Calculated properties

TmAgW2O8 (P2/c)
functional: HSE
remark: 4f levels left out
theoretical energy band gap: 3.3 eV

elpasolite Cs2KGaF6
functional: r2SCAN+rVV10
G: 22 GPa
Young's modulus: 57 GPa

SrLu2S4 (Pnma)
functional: HSE
theoretical Eg (direct): 2.53 eV
theoretical band gap with SOC: 2.51 eV

LaCu3(10-10) surface (P63/mmc)
functional: the study of adsorption in HSE06 (starting from r2SCAN's structures)
ΔE_H* (HSE06): -0.49 eV